DFT results

With DFT-HSE06, we obtain for the nitrogen interstitial (N_i) in gallium antimonide-I (remark: an unsure finite-size correction; a lower state may be missing; spin-orbit coupling matters here, and is left out; this method missed its lab check) a transition level above valence band (0/-1) of 0.36 eV and a transition level below conduction band (0/-1) of 0.52 eV.
With transition-state theory on rev-vdW-DF2//r²SCAN+rVV10, we obtain for the reaction C6H5FN* + H* → FC6H4NH2 at a full inhibitor layer of FC6H4NH2 (bound by FC6H4NH2 + OH* → C6H5NF* + H2O; 3.6 per nm²) on amorphous Al2O3 surface bearing 7.2 OH groups per nm² (1.11 nm² cell) (remark: r2SCAN+rVV10 missed its lab check on layers' densities and losses; one patch of a glass that a learned potential made; the slab has a lower form) a Arrhenius activation energy of the forward reaction (250 °C) of 0.70 eV, a log10 of the rate constant of the forward reaction in s⁻¹ (250 °C) of 6.0, a log10 of the reverse rate constant in s⁻¹ (250 °C) of 8.5, a Arrhenius activation energy of desorption of the gaseous product (250 °C) of 0.91 eV and a log10 of the rate constant of desorption of the gaseous product in s⁻¹ (250 °C) of 9.7.
Calculations on the complex formed by nitrogen on the oxygen site and the hydrogen interstitial (N_O–H_i) in monoclinic hafnium oxide (in its lowest form at each charge) with DFT-r2SCAN (remark: not checked against measurements) yield a transition level above valence band (+2/0) of 0.75 eV, a pressure coefficient of the transition level's height above the valence band (+2/0) of -5 meV/GPa and a pressure coefficient of the transition level's depth below the conduction band (+2/0) of 11 meV/GPa.
Calculations on an interface-adjacent O vacancy for o-HfO2(100) on a-SiO2 (0.7 Å into the orthorhombic HfO2 from interface 1, total charge 0, reaction: among the atoms of the O vacancy + H2, a step that breaks O-Si and forms Hf-O and Hf-H) with DFT-HSE06 (remark: one path at one site in one model; the start was held apart, and is no minimum; not checked against measurements) yield a reaction energy (final less initial state) of -1.16 eV.